Computed values

Calculations on an O atom (bonded to 1 In and 2 Ga at 1.84 to 2.32 Å) in InGaZnO4 (amorphous, quench rate = 3 K/ps) (defect-free, melt-quenched sample 8) with HSE06 on r2SCAN geometries (remark: such values missed their lab check; a learned potential made the glass) yield a ¹⁷O quadrupole coupling C_Q (eQV_zz/h) of 4.15 MHz.
With harmonic transition-state theory on r2SCAN+rVV10//rev-vdW-DF2, we obtain for the reaction MoO2Cl2* + Si* → MoO2Cl* + SiCl* on Si-terminated tetragonal MoSi2(112) (remark: the same calculation in rev-vdW-DF2 missed its lab check on barriers; the surface itself rearranges) a lg(k_f/s⁻¹) at 200 °C, site-normalised, unit coverages of 6.9, a lg(k_f/s⁻¹) at 300 °C, site-normalised, unit coverages of 7.9, a lg(k_f/s⁻¹) at 400 °C, site-normalised, unit coverages of 8.7 and a log10 of the reverse rate constant in s⁻¹ at 300 °C, per site at unit coverages of 1.2.
Calculations on NO adsorbed on Si(100)-(2×1), with one H on each dimer atom (coverage 0.85 per nm², intact) with rev-vdW-DF2//r2SCAN+rVV10 (remark: not checked against measurements; at best metastable, as a reacted form is lower in r2SCAN+rVV10) yield an adsorption energy (negative if bound) of -0.20 eV.
Calculations on the gas-phase dissociative ionization e⁻ + AlMe(SiMe3) → AlMe⁺ + SiMe3 + 2 e⁻ with PBE0-D3(BJ)//ωB97X-D3(BJ) (remark: not checked against measurements) yield an E_th (thermochemical, 0 K) of 9.18 eV.
With r2SCAN+rVV10, we obtain for AlN (wurtzite), Si content 12.5% of cation sites, compensating cation vacancies 4.17% of cation sites (stress-free, single Al40Si6N48 special quasirandom structure, collective polarization reversal through the hexagonal-BN-like intermediate) an average relative displacement of anions and cations on polarization reversal of 1.170 Å and an effective charge of an anion over its travel of -2.98 e.
Calculations on HfCl4 adsorbed on Ru(0001), with a quarter layer of O in hcp hollows (2×2) (1.01 nm² cell) with transition-state theory on rev-vdW-DF2//r2SCAN+rVV10 (remark: not checked against measurements) yield an activation energy of non-dissociative desorption at 250 °C (Arrhenius) of 2.19 eV, a lg(k_des/s⁻¹), molecular desorption, T = 150 °C of -9.2, a lg(k_des/s⁻¹), molecular desorption, T = 250 °C of -4.1, a lg(k_des/s⁻¹), molecular desorption, T = 350 °C of -0.8 and a lg(k_des/s⁻¹), molecular desorption, T = 450 °C of 1.6.
With DFT-HSE06, we obtain for the Cu_Hf defect in m-hafnium oxide (charge -2, spin 1/2, about C1 symmetry, nucleus: Hf with 7 O at 2.01 to 2.27 Å, 3.6 Å from the atom with the most spin) an integrated spin magnetization in the atom's Voronoi volume of 0.003 electrons and a d contribution to the site's PAW-sphere spin magnetisation of 0.002 electrons.
With DD-PBE0 on HSE06 geometries, we obtain for the C_O defect in α-quartz silica (charge 0, spin 1, about C1 symmetry, nucleus: Si with 3 O at 1.61 to 1.62 Å and 1 C at 1.79 Å, 1.79 Å from the atom with the most spin, the higher in isotropic coupling's size of 2 such) an integrated spin magnetization in the atom's Voronoi volume of 0.043 electrons.
With rev-vdW-DF2, we obtain for the band of the symmetric C-H stretch of CH3 bonded to N (2 modes per cell) at the reacting site after the step O-H* + SiMe2(NMe2)2 → O-SiMe2(NMe2)* + HNMe2 on hydroxylated α-Al2O3(0001) slab bearing 15.3 bridging OH per square nanometer of surface (in-plane cell area of 1.4 nm²) (remark: the product may have lower forms) a bond length averaged over the stretching bonds of 1.110 Å.
With transition-state theory with Eckart tunneling on ωB97M-V//ωB97X-D3(BJ), we obtain for the gas-phase addition MoO2Br2 + N2H4 → MoO(NH2NH)(OH)Br2 (remark: not checked against measurements; may be far slower at low pressure) a log10 of the per-collision reaction probability at 100 °C in the high-pressure limit of -14.0, a log10 of the per-collision reaction probability at 200 °C in the high-pressure limit of -12.5, a log10 of the per-collision reaction probability at 300 °C in the high-pressure limit of -11.3 and a log10 of the per-collision reaction probability at 400 °C in the high-pressure limit of -10.5.
Calculations on Cu6 cluster adsorbed on clean InP(110) (adsorbed without reacting with the surface) with DFT-PBEsol (remark: the same calculation in r2SCAN+rVV10 missed its lab check; may include a change of the surface itself; an atom lies within the surface; rests on an intact structure that is metastable against reacting with the surface; the flat form isn't level) yield an energy of the heaped or upright form less the flat-lying form of -0.23 eV.
Calculations on subsurface interstitial B under the Al/Sc-terminated Al3Sc(111) surface (1.1 B atoms/nm², most stable site up to 2.15 Å deep) with r2SCAN+rVV10 on rescaled rev-vdW-DF2 geometries (remark: the same calculation in rev-vdW-DF2 missed its lab check on pure metals; a host atom moved far off its site) yield an absorption energy of B relative to BH3(g) − 3/2 H2(g) (negative = exothermic) of -0.45 eV and an energy relative to adsorbed B of -0.01 eV.